Ni₂Sn₂Y₃ (Immm, orthorhombic); DFT-r2SCAN; per-atom electron population of the occupied Y(4d) states 2.0; Y 4d-band center vs. E_F (occupied states) -1.94 eV; per-atom electron population of the occupied Ni(3d) states 8.8; Ni 3d-band center vs. E_F (occupied states) -1.93 eV; per-atom electron population of the occupied Sn(5s) states 1.3; Sn 5s-band center vs. E_F (occupied states) -7.70 eV
Br₃Lu₂N (C2/m, monoclinic); r2SCAN + SOC; r2SCAN E_g w/ SOC 2.13 eV
CoRu₅Ta₆ (C2/m, monoclinic); DFT-r2SCAN; plasma energy 2.71 eV; root mean square (RMS) electron velocity on the Fermi surface 2.79 ×10⁵ m/s; bulk resistivity × electron mean free path 21.4 ×10⁻¹⁶ Ω m²; lowest plasma frequency ω_p 2.22 eV; max. plasma freq. 3.25 eV; ρ × λ (best axis) 14.6 ×10⁻¹⁶ Ω m²
MnPd14Sn (P4/mmm); DFT-r2SCAN; minimum Mn–Pd interatomic distance 2.76 angstrom; NN Pd–Pd separation 2.77 angstrom; minimum Pd–Sn interatomic distance 2.78 angstrom
BaCCuF₂O₃ (Pbcm, orthorhombic); DFT-r2SCAN; B/G 1.95; speed of sound (longitudinal) 4.89 km s⁻¹; S-wave velocity V_S 2.70 km s⁻¹; average sound speed v_avg 3.01 km s⁻¹; Debye temp. 386 K; theoretical minimum κ_L 1.1 W/(m·K)
CaLi₂ (Fd3̄m, cubic); DFT-r2SCAN; L* value 95; a* -1; color parameter b* 4; C*_ab 4
BiInPt₂ (P6̄m2, hexagonal); DFT-r2SCAN; spectral width of the hyperbolic regime 0.00 eV; average interband ε₂ between 800 and 2500 nm 18
Au₄InSc (Cmmm, orthorhombic); DFT-r2SCAN; product of resistivity and electron mean free path along the least favourable axis 17.2 ×10⁻¹⁶ Ω m²